CdSTe4Zn4 (Imm2, No. 44) by hybrid DFT (HSE06) => V/N 28.2 Å3/atom
Cd4O8SiSn (P2/m, No. 10) by HISS => transverse elastic wave velocity in the polycrystal 2.831 km s⁻¹, Debye temperature derived from elastic moduli 418.9 K
CGe2Sn (R3m, No. 160), biaxially strained by -2% in the (0001) plane by DFT (PBEsol) => V/N 18.6 Å3/atom
IrMg3Rh2 (Cmmm, No. 65) by OFR2 (remark: doubtful: it includes the strain energy of another functional's geometry) => enthalpy of formation -0.35 eV atom⁻¹
Pb3S2Se3Sn2 (R3m, No. 160), -1.5% biaxial strain parallel to (11-20), zero out-of-plane strain by HISS+SOC => calculated energy gap 0.00 eV
CuIn2PtTi2 (P-6m2, No. 187) by rSCAN => V/N 17.0 Å3/atom
Al3As6Ga2In (P3m1, No. 156) by hybrid DFT (HSE06) => minimum optical phonon frequency ω_min at the Γ point (imaginary modes negative) 36.23 1/cm
CaP2Sn (I-42d, No. 122) by hybrid DFT (HSE06) => V/N 27.1 Å3/atom
Be2HgTe4Zn (P3m1, No. 156) by DFT (PBEsol) (remark: without LO-TO splitting) => highest phonon wavenumber at q = 0 (without LO–TO splitting) 481 1/cm
CsF5K4 (C2/m, No. 12) by r2SCAN50+SOC => calculated energy gap 11.42 eV
Ba2GeSn (Amm2, No. 38), biaxially strained by +2.25% in the (001) plane by DFT (r2SCAN) => minimum optical phonon frequency ω_min at the Γ point (imaginary modes negative) 62.72 1/cm
AgBa2Cu (R3m, No. 160) by hybrid DFT (HSE06) (remark: without LO-TO splitting) => highest phonon wavenumber at q = 0 (without LO–TO splitting) 124 1/cm
C2NaPtRb (P3m1, No. 156) by DFT (PBEsol) => effective mass of electrons 0.20 m₀
Al2As2GaP (P3m1, No. 156), biaxially strained by +1.2% in the (0001) plane by PET-OMat-S (machine-learned potential) => strain energy Es 3.070 meV atom⁻¹, average in-plane normal stress (+ tensile, − compressive) 1.801 GPa
Pb3S3SeSn (R3m, No. 160) by DFT (r2SCAN) => minimum optical phonon frequency ω_min at the Γ point (imaginary modes negative) -44.94 1/cm
Cu2GaInSe4 (I-4, No. 82), uniaxial strain ∥ [110]: +2%, transverse dimensions constant by r2SCAN+D3(BJ)-ATM => strain energy Es 3.084 meV atom⁻¹, longitudinal stress in uniaxial tension (+) or compression (−) 2.126 GPa